Al4ZrGeSe10 in Amm2 was studied in LAK (remark: doubtful: it includes the strain energy of another functional's geometry), where its formation energy equals -0.64 eV per atom.
CoFeAs in P4/nmm was studied in DFT (PBEsol), where its volume equals 12.0 Å³ per atom.
Si9C7 in R3m (under 1 GPa) was studied in GFN1-xTB (tight binding), where its density of states within about 0.4 eV of the Fermi level equals 0.194 states/eV per atom.
CaPdP in P6_3/mmc was studied in TM, where its calculated band gap equals 0.00 eV.
YGa3N4 in Pmm2 was studied in PET-OMat-S (machine-learned potential), where its formation energy equals -0.67 eV per atom.
CaSe2 in Pna2_1 was studied in mBJ, where its electron effective mass equals 0.66 electron masses.
B6As5Sb in Cm ((001) plane strained biaxially by +2%) was studied in hybrid DFT (HSE06), where its volume equals 14.7 Å³ per atom.
ZrFeCo4 in F-43m ((001) plane strained biaxially by -1.2%) was studied in hybrid DFT (HSE06), where its density of states within about 0.2 eV of the Fermi level equals 0.450 states/eV per atom, its spin polarisation near the Fermi level equals -15.45 % and its largest spin moment on one atom equals 3.290 μB.
Within DFT (r2SCAN), Co8Ge in I4/mmm is found to have a density of states within about 0.2 eV of the Fermi level of 0.842 states/eV per atom, a spin polarisation near the Fermi level of -66.25 % and a largest spin moment on one atom of 1.760 μB.
Within DFT (r2SCAN), Mn3Ir in I4/mmm (remark: doubtful) is found to have a magnetic moment of 0.89 μB per atom.
Within DFT (LDA), chlorothiazide form I (C7H6ClN3O4S2) (remark: doubtful: it includes the strain energy of another functional's geometry) is found to have a formation energy of -0.47 eV per atom.
Ti3NbCoAl5 in P4mm was studied in PET-OMat-S (machine-learned potential), where its shear modulus (Hill average) equals 71.38 GPa, its Young's modulus (Hill average) equals 179.4 GPa, its elastic constant C11 equals 223.1 GPa, its elastic constant C12 equals 57.34 GPa, its elastic constant C13 equals 95.59 GPa and its elastic constant C33 equals 166.2 GPa.
Within hybrid DFT (HSE06), AlGa4NP4 in R3m ((0001) plane strained biaxially by -3%) is found to have a lattice constant a of 3.609 Å, a lattice constant c of 46.49 Å, a density of 4.215 g/cm³, a mean distance to the nearest neighbour of 2.200 Å, a shortest distance from P to its first shell of neighbours of 2.274 Å and a longest distance from P to its first shell of neighbours of 2.352 Å.
SnCl3Br in Pmn2_1 (under 2 GPa) was studied in HSE06+D3, where its volume equals 29.3 Å³ per atom.
Within SCAN, ordered Hf2In0.5Ga0.5N in P-6m2 is found to have a calculated band gap of 0.00 eV.
Within DFT (r2SCAN), Ba2CoPtN in P4/mmm (under 4 GPa) (remark: doubtful: the average over energy may be far from the value at the Fermi level itself, and can even change the other way) is found to have a density of states within about 0.4 eV of the Fermi level of 0.318 states/eV per atom.
AgZnGaS3 in Cm ((001) plane strained biaxially by +2%) was studied in HLE17, where its electron effective mass equals 0.25 electron masses.
Within DFT (PBEsol), Bi2S3 in P31c (+1.6% biaxial strain in the (0001) plane) is found to have a hole mass (harmonic mean over directions) of 0.522 m_e, an energy relative to the unstrained cell of 2.271 meV/atom and a mean in-plane stress, positive in tension of 0.959 GPa.
Pb3Ti2O5F4 in I4/mmm (under 16 GPa) was studied in hybrid DFT (HSE06), where its calculated smallest direct gap equals 2.910 eV.
CaGaAl in P6_3/mmc was studied in DFT (r2SCAN) (remark: doubtful: it relaxed to a cell whose proportions differ from the given one's by over 8%), where its volume equals 22.7 Å³ per atom.
C10H14O4Pt in P-1 (under 4 GPa) was studied in HISS, where its electron effective mass equals 2.33 electron masses.
Within DFT (LDA), K2SrPbSn2O7 in P3 is found to have an electron effective mass of 0.74 electron masses.
Measurements on unstrained CdTe (zinc blende, F-43m) find a band gap of 1.5 eV. cinnabar CdTe in P3121 (+1.2% shear strain between [11-20] and [0001]) was studied in hybrid DFT (HSE06) (remark: doubtful), where its calculated smallest direct gap equals 0.922 eV and its median energy of the optical transitions equals 4.067 eV.
Measurements on Fe3Al (Fm-3m) find a Young's modulus of 140 GPa. L12 Fe3Al in Pm-3m was studied in DFT (PBEsol), where its density of states within about 0.2 eV of the Fermi level equals 0.609 states/eV per atom, its mean Fermi velocity equals 2.751 10⁵ m/s, its spin polarisation near the Fermi level equals -14.46 %, its shear modulus (Hill average) equals 55.23 GPa, its Young's modulus (Hill average) equals 150.3 GPa and its elastic constant C11 equals 193.6 GPa.